Cs2SnI6 double perovskite | PET-MAD-S 1.6+D3(BJ) (machine-learned potential) (remark: without LO-TO splitting) | ω_max(Γ) 161 cm-1